orthorhombic Sr3Ga8 (space group Immm) | r²SCAN | E_f -0.54 eV/atom
monoclinic Zn2In3Ga7 (space group P2/m) | r²SCAN | Re(ε) at 633 nm -37 | imaginary relative permittivity (2nk) at 633 nm 27